Calculated properties

Crystal & Symmetry & System & Functional & Remark & Result \\
\hline
SiH2Cl2 on Si0.5Ge0.5(100) with mixed Si–Ge dimers, OH on the Si end and H on the Ge end, on alternate sides of the row & - & 0.82 intact molecules per nm² & RPBE-D3//r²SCAN+rVV10 & not checked against measurements; one random arrangement of the alloy & E_ads (negative for stable adsorption) -0.45 eV \\
2H-WSe2 & - & Nb-N pair (Nb_W–N_Se), 2H polytype, at the measured lattice, charge 0, Cs symmetry, local vibrational mode: the 2nd highest of 3, mainly a stretch of Nb-N & DFT-PBEsol & - & wave number within the harmonic approximation 578 1/cm \\
Pd5As & C2/m & r2SCAN structure, axes a < b < c & r²SCAN + SOC + Boltzmann transport with a constant relaxation time & the same calculation in r2SCAN missed its lab check on Hall coefficients for a constant mean free path & directionally averaged low-field Hall coefficient R0 at T = 295 K -0.563 ×10⁻¹⁰ m³/C \\
three-Hf-backed O dangling-bond trap near the amorphous HfO2/single-layer MoS2 interface & - & 2.0 Å into the amorphous HfO2 from interface 1, Fermi level at the VBM of monolayer MoS2, against H2 molecules & HSE06+D3(BJ) & one site in one model; the carrier is trapped on other atoms nearby; not checked against measurements & formation energy in charge state 0, referenced to the H-passivated site 2.48 eV \\
Al1 N1 & - & H-Ti pair (H_i–Ti_Al), in the q = 0 charge state & DFT-r2SCAN & - & net Bader charge of one aluminum atom located 3.5 Å from the centre of the defect 2.40 e; net Bader charge of one nitrogen atom located 3.5 Å from the centre of the defect -2.40 e; net Bader charge of one aluminum atom located 4.5 Å from the centre of the defect 2.40 e \\
gaseous CoMe(CO)2 & - & name: dicarbonyl(methyl)cobalt & ωB97X-D3(BJ) & - & minimum Hirshfeld spin population on a single CO ligand -0.02; maximum Hirshfeld spin population on a single CO ligand -0.01 \\
wurtzite-type Al0.67Sc0.33N with magnesium substituted on 2.08% and hafnium on 2.08% of the cation sites & - & fully relaxed, single Al30Sc16HfMgN48 SQS & DFT-PBEsol & the same calculation in HSE06 missed its lab check & theoretical band-gap energy (counting any defect levels) 3.25 eV \\
CH2CN(ads) on NiSi(111) with Ni/Si termination & - & - & rev-vdW-DF2 & - & shortest C–Ni bond length between adsorbate and surface 2.11 Å; shortest C–Si bond length between adsorbate and surface 1.92 Å; shortest N–Si bond length between adsorbate and surface 1.78 Å; C–H bond length in the adsorbate 1.09 Å; adsorbate C–C bond length 1.40 Å; C–N bond length in the adsorbate 1.42 Å \\